Task: estimate the MACE-MPA-0 (machine-learned potential) result for AgCuSb2Se4 (space group Pmn21).
Answer: enthalpy of formation -0.21 eV per atom

Task: estimate the r²SCAN result for NbNaO2 (space group P-6m2).
Answer: enthalpy of formation -2.40 eV per atom

Q: What does r²SCAN give for NiPt6Co4Fe (space group Pmm2) (remark: doubtful: it includes the strain energy of another functional's geometry)?
A: The enthalpy of formation is -0.18 eV per atom.

Task: estimate the SevenNet-l3i5 (machine-learned potential) result for PtSn3S6Se2 (space group C2).
Answer: enthalpy of formation -0.35 eV per atom